Simulation summary

With r²SCAN, we obtain for interstitial zinc in diamond cubic silicon (space group #227) (q = +1, spin S = 1/2) a distance between Zn and its 4 nearest Si neighbours of 2.46 angstrom, a Zn–Si stretching force constant for the 4 nearest Si neighbors of 4.1 eV/Å², an interatomic distance r between Zn and its 5th–10th closest Si atoms of 2.76 angstrom and a radial spring constant between zinc and the 5th to 10th closest silicon atoms of 1.4 eV/Å².